compound; space group; system; functional; remark; initial-state Cu 2p core-level binding energy shift relative to the pristine crystal for an atom 1.1 Å from the defect center [eV]; initial-state Cu 2p core-level binding energy shift relative to the pristine crystal for an atom 1.5 Å from the defect center [eV]; initial-state Cu 2p core-level binding-energy shift relative to the perfect crystal (single atom 2.8 Å from the defect center, lower value of the 2 inequivalent sites at that distance) [eV]; Cu 2p BE(defective) − BE(pristine), initial state only, single atom, higher-valued of 2 kinds of site at 2.8 Å from the defect centre [eV]; initial-state Cu 2p core-level binding-energy shift relative to the perfect crystal (single atom 2.9 Å from the defect center, lower value of the 2 inequivalent sites at that distance) [eV]; Cu 2p BE(defective) − BE(pristine), initial state only, single atom, higher-valued of 2 kinds of site at 2.9 Å from the defect centre [eV]
Cu2O; Pn-3m; Cl on O's site next to interstitial H, charge -2; r2SCAN; such values missed their lab check, which had only other elements; -1.47; -1.07; -1.34; -1.07; -1.34; -1.04